Calculated properties

At the DFT-PBE level, Al2GaIn3As2Sb4 (Cm, monoclinic) shows an energy of formation of -0.17 eV/atom. According to DFT-PBE, Mo2Ti2ZrHfN6 (Pm, monoclinic) has an energy of formation of -1.21 eV/atom. At the PET-OMat-S (machine-learned potential) level, CrMnSe2 (P-3m1) (remark: not the ground state) shows an energy of formation of -0.34 eV/atom. At the DFT (r2SCAN) level, InGa2P2As (P3m1) (remark: doubtful: it includes the strain energy of another functional's geometry) shows an energy of formation of -0.43 eV/atom. At the MACE-MPA-0 (machine-learned potential) level, Mg2ZnCd5O8 (Cm) shows an energy of formation of -1.59 eV/atom. According to TPSS, H4MnO2BrCl (Cm, monoclinic) (remark: doubtful: it includes the strain energy of another functional's geometry) has an energy of formation of -0.96 eV/atom. At the r2SCAN+SOC level, Ta2Ti3Si3 (Ama2, orthorhombic) (remark: doubtful: it includes the strain energy of another functional's geometry) shows an energy of formation of -0.71 eV/atom. According to DFT-PBE, BiSi2NbO8 (I-4m2, tetragonal) (remark: doubtful: it includes the strain energy of another functional's geometry) has an energy of formation of -2.21 eV/atom. At the PBE+D3(BJ) level, a two-dimensional crystal of Pt2VSe6 (C2/m, monoclinic) (1 layer thick) (remark: doubtful: the cell's symmetry or starting geometry may have kept it from a lower structure) shows an energy of formation of -0.26 eV/atom. According to DFT-PBEsol, BiY3O4SeS (Amm2, orthorhombic) has an energy of formation of -2.64 eV/atom. Experimentally, SiS2 (Ibam) has a formation enthalpy of -250.6 kJ/mol (298 K). At the DFT-PBEsol level, SiS2 (silicon disulfide) (P3221, trigonal) shows an energy of formation of -0.56 eV/atom. At the r2SCAN+SOC level, TaNbN2 (P-6m2) (remark: doubtful: it includes the strain energy of another functional's geometry) shows an energy of formation of -1.27 eV/atom. Measurements on Y2O3 (Ia-3) find a formation enthalpy of -1905.3 kJ/mol (298 K). At the DFT (r2SCAN) level, Y2O3 (yttria) (Pbcn, orthorhombic) shows an energy of formation of -3.83 eV/atom. According to DFT (LDA), Al3Ga2AsSb4 (Imm2, orthorhombic) (remark: doubtful: it includes the strain energy of another functional's geometry) has an energy of formation of -0.17 eV/atom. At the DFT-PBE level, Pd2NaO3 (R-3m, rhombohedral) shows an energy of formation of -0.74 eV/atom. At the PET-OMat-S (machine-learned potential) level, AlZnIr4B4 (C2/m, monoclinic) (remark: doubtful: it relaxed to a cell whose proportions differ from the given one's by over 8%) shows an energy of formation of -0.36 eV/atom.